Simulation summary

Crystal & Space group & Case & Functional & Remark & Result \\
\hline
c-Si & - & Ta substitutional, defect charge -1, spin magnetic moment 2 μ$_{B}$ & r²SCAN + T-matrix & not checked against measurements; leaves out scattering by the defect's spin or reorientation & phonon-scattering resonance frequency f$_{res}$ 2.1 THz \\
gaseous Y(SiH3)Cl2 & - & name: dichloro(silyl)yttrium & binary-encounter-Bethe (BEB) theory on Hartree-Fock orbitals with an ωB97M-V threshold & not checked against measurements; Hartree-Fock's electronic state may differ from DFT's & total electron-impact ionization cross section at 70 eV 14.9 Å²; total electron-impact ionization cross section at 100 eV 14.1 Å²; total electron-impact ionization cross section at 200 eV 10.7 Å²; total electron-impact ionization cross section at 500 eV 6.04 Å²; total electron-impact ionization cross section at 1000 eV 3.61 Å² \\
vacuum-separated ZrO$_{2}$ (100) slab containing 6 cation planes and constructed from the non-centrosymmetric orthorhombic structure (space group Pca2_1) & - & strontium substituted for zirconium in the outermost cation layer, 1 Sr and 1 oxygen vacancy per 51 Å² (1×2) cell, bare surfaces, polar axis along c & one-shot HSE06 on r²SCAN+rVV10 orbitals and geometries & the same calculation in r2SCAN+rVV10 missed its lab check; the doped film is only metastable with the dopants in the middle & segregation energy from the film's middle (negative if favorable) -1.865 eV per Sr \\
clean (0001) facet of Ru & - & (cyclopentadienyl)trimethoxohafnium adsorbed on a full inhibitor layer of bis(dimethylamino)dimethylsilane (bound by SiMe2(NMe2)2 → SiC6H17N2* + ½ H2; 1.9 per nm²), supercell area 1.57 nm², p$_{gas}$ = 10 Pa & transition-state theory on optB88-vdW//r²SCAN+rVV10 & not checked against measurements; with estimated vibrations & log10 θ$_{eq}$ of the intact molecule at 250 °C, neglecting reactions -6.6 \\
amorphous Al$_{2}$O$_{3}$ surface with OH at an areal density of 7.2 nm⁻² & - & surface Al atom (bonded to 5 O, and to O of the adsorbate; 2.0 Å below the adsorbate-free surface's top heavy atom) beside intact adsorbed BuOH, coverage = 0.90/nm2 & PBEsol ΔSCF on r²SCAN+rVV10 geometries & one small patch, and a learned potential made the glass; the surface is metastable, as it has a lower form & E$_{B}$(Al 2p3/2) − E$_{B}$(substrate Al 2p3/2) 0.73 eV \\
the gas-phase protolysis SiCl(CH3)3 + N2H4 → SiCl(CH3)2(NHNH2) + CH4 & - & - & transition-state theory with Eckart tunneling on r²SCAN-D4//ωB97X-D3(BJ) & the same calculation in ωB97M-V missed its lab check on rates & log10 rate constant (cm3 molecule-1 s-1, 100 °C, high-P limit) -42.3; log10 rate constant (cm3 molecule-1 s-1, 200 °C, high-P limit) -36.6; log10 rate constant (cm3 molecule-1 s-1, 300 °C, high-P limit) -32.8; log10 rate constant (cm3 molecule-1 s-1, 400 °C, high-P limit) -30.0 \\
InGaZnO$_{4}$ (amorphous, quench rate = 3 K/ps) & - & O atom (bonded to 1 In, 1 Ga and 1 Zn; 2.77 Å from the defect) at an O vacancy holding one H (charge +1; as H on metal; the missing O was bonded to 2 Ga and 1 Zn; nearest metals Ga at 1.7 Å, Zn at 1.8 Å, Ga at 2.1 Å, Zn at 3.6 Å and In at 3.6 Å) & r2SCAN meta-GGA & such values missed their lab check; a learned potential made the glass; includes a lasting rearrangement of the glass & ¹⁷O NMR quadrupolar coupling parameter C_Q 3.39 MHz; EFG tensor asymmetry 0.80 \\
the gas-phase ion-pair formation e⁻ + BH(OMe)2 → B(OMe)2⁺ + H⁻ + e⁻ & - & - & ωB97M-V//ωB97X-D3(BJ) & not checked against measurements & thermodynamic threshold (T = 0 K) 9.73 eV \\
Mn(EtCp)2 adsorbed on α-cristobalite SiO2(101) with 4.9 single silanols per nm² & - & coverage 0.61 per nm², intact & ωB97M-V//r²SCAN+rVV10 & the same calculation in r2SCAN+rVV10 missed its lab check & adsorption energy, defined as E(adsorbate/surface) − E(surface) − E(free adsorbate) -1.08 eV \\
HfZrO4 & Pc & vacancy of Hf next to a vacancy of O, polar orthorhombic phase, Hf and Zr in alternate (001) planes, charge -3, spin 1/2, on the O site with 2 Hf and 1 Zr at a mean 2.11 Å, about C1 symmetry, nucleus: Zr with 6 O at 2.02 to 2.28 Å, with the most spin & PBEsol on HSE06 geometries & hardly checked against measurements for such a metal; the orbital term is left out, and may be large; the isotropic part lacks core polarization & ⁹¹Zr anisotropic hyperfine coupling constant b (A∥ = a + 2b) -12.7 MHz \\
bilayer of a-Al$_{2}$O$_{3}$ on top of a-InGaZn$_{4}$O$_{7}$ & - & O atom (bonded to 1 H at 0.96 Å, 2 Zn at 1.96 to 2.09 Å and 1 In at 2.22 Å; bonded to the added H; 2.9 Å into the amorphous InGaZn4O7 from the interface) at Si on Zn's site with added H (charge +3; 2.3 Å into the amorphous InGaZn4O7 from the interface) in a stack & PBEsol ΔSCF on HSE06 geometries & atoms' shifts narrowly missed their lab check; one small model of the interface; includes a wider rearrangement of the stack & O 1s chemical shift from the average binding energy in the bulk-like region of the amorphous InGaZn$_{4}$O$_{7}$ in the absence of the defect 2.11 eV; initial-state (IS) core-level shift ΔE$_{IS}$ of O 1s, with the mean binding energy inside the defect-free amorphous InGaZn$_{4}$O$_{7}$ taken as zero 1.15 eV; screening contribution to the O 1s binding-energy shift with respect to the average inside the a-InGaZn$_{4}$O$_{7}$ without the defect 0.96 eV \\
bare wurtzite ZnO(10-10) & - & ligand transfer O* + NbF5 → O-NbF4* + F*, which hands F to a top Zn atom (originally bonded to 3 O), 1.34 nm² cell & r²SCAN+rVV10 & - & equilibrium length of the newly formed F-Zn bond in the optimized product structure 1.91 Å; equilibrium length of the newly formed Nb-O bond in the optimized product structure 1.91 Å \\